Computed values

Crystal  Symmetry  Case  Functional  Remark  Surface energy σ [J/m2]
CoNi2  #15  (100) facet, film thickness 8.0 Å  MACE-MPA-0 (machine-learned potential)  -  2.17
Y3IrNi2Al3  #189  (10-10) facet, film thickness 18.1 Å  PET-OMat-S (machine-learned potential)  -  1.26
SrFeO2Cl  #12  (110) facet, film thickness 10.8 Å  r2SCAN+rVV10  not the ground state; doubtful: it includes the strain energy of another functional's geometry  0.88
Mg6Ga5Al  #71  (001) facet, film thickness 19.2 Å  DFT-PBEsol  -  0.76